First-principles data

Task: estimate the r2SCAN result for a (112)-oriented sodium tetrasulfide surface [#122] (terminated by half a layer of Na, with Na and S beneath, from the bulk band edges).
Answer: electron affinity χ 2.3 eV

Q: What does HSE06 give for a (010)-oriented zinc molybdate surface [#2] (O-terminated, with 2 O and Mo beneath, from the bulk band edges)?
A: The electron affinity χ is 4.6 eV.